Si, S-vacancy complex (V_Si–S_Si), charge +1, spin 1/2, about Cs symmetry, nucleus: Si with 4 Si at 2.35 to 2.36 Å, 3.81 Å from the atom with the most spin; HSE06 (remark: the isotropic part lacks core polarization); isotropic HFCC of ²⁹Si: -25.7 MHz; axial component b of the ²⁹Si hyperfine tensor (A∥ = a + 2b): -4.77 MHz
4H-SiC (space group No. 186), F incorporated on the C sublattice (F_C), 4H polytype, charge +2, spin 1/2, on the quasi-cubic site of C, about Cs symmetry, nucleus: Si with 4 C at 1.87 to 1.89 Å, 3.08 Å from the atom with the most spin; PBEsol on HSE06 geometries (remark: this charge is never the stable one; the isotropic part lacks core polarization); isotropic HFCC of ²⁹Si: -25.0 MHz; axial component b of the ²⁹Si hyperfine tensor (A∥ = a + 2b): -0.55 MHz